Simulation summary

Task: estimate the CCSD(T)//ωB97X-D3(BJ) result for the homogeneous gas-phase protolytic reaction between WCl₅ and H₂O₂ producing W(OOH)Cl₄ and HCl (remark: the same calculation in ωB97M-V missed its lab check on activation energies; strong spin-orbit coupling is left out; its basis overbinds saddles with such heavy atoms, so the barrier is probably too low).
Answer: enthalpy barrier at 298 K with respect to the free reactants on the doublet potential energy surface 8.4 kJ/mol